Compound & Space group & System & Theory & Remark & Shortest distance from Ge to its first shell of neighbours [Å] & Longest distance from Ge to its first shell of neighbours [Å] \\
\hline
GeO6Si2 & C222 & under 4 GPa & DFT-PBE & doubtful & 1.733 & 1.733 \\